## IrSF (R3m), point defect Sb(S), 1 in 16
r²SCAN+D3(BJ) results
substitution energy: 1.77 eV

## tetragonal LaVO4 (I41/amd), Ga substituting for V, 1 in 6
r2SCAN results
substitution energy: 8.16 eV